A C atom (in a molecule with no bond to the surface; bonded to 3 H and C) of intact adsorbed BuPO3H2 on α-cristobalite SiO2(101) with 4.9 single silanols per nm² (coverage 0.61 per nm²) was studied in r2SCAN ΔSCF on r2SCAN+rVV10 geometries (remark: not checked against measurements), where its core-level C 1s binding-energy shift (relative to C bonded to 3 H and C in gaseous BuPO3H2) equals -0.28 eV, its initial-state part of the C 1s shift (relative to C bonded to 3 H and C in gaseous BuPO3H2) equals 0.17 eV and its final-state (screening) part of the C 1s shift (relative to C bonded to 3 H and C in gaseous BuPO3H2) equals -0.45 eV.
Within PBEsol ΔSCF on r2SCAN+rVV10 geometries, a C atom (bonded to 3 H and Ga; one of 2 alike) of intact adsorbed GaMe3 on a-Al<sub>2</sub>O<sub>3</sub> with F coverage of 7.2 nm⁻² (surface coverage 0.90 nm⁻²) (remark: not checked against measurements; one small patch, and a learned potential made the glass; the surface is metastable, as it has a lower form; at best metastable, as a reacted form is lower; a bond of the surface opens) is found to have an E<sub>B</sub>(C 1s) − E<sub>B</sub>(C 1s, C bonded to 3 H and Ga in gas-phase GaMe3) of 0.31 eV.
Within RPBE ΔSCF on r2SCAN+rVV10 geometries, a C atom (in CH3; bonded to 3 H, and to 3 Ru of the surface) of reacted Pt(MeCp)Me3 (split into C2H6Pt (on Ru), C6H7 (on Ru) and CH3 (on Ru)) on bare Ru(0001) (coverage 0.99 per nm²) (remark: not checked against measurements; other products may be lower) is found to have a ΔBE(C 1s) vs. C bonded to 3 H and Pt in MeCpPtMe3(g), after adding the work function Φ of the adsorbate-free surface of -0.16 eV.